{"formula": "alpha-cristobalite SiO2", "sg": "P41212", "case": "Sb substituting for Si, 25% Sb", "xc": "mBJ", "total magnetization of the cell [μB]": 1, "highest spin moment of any atom [μB]": 0.272}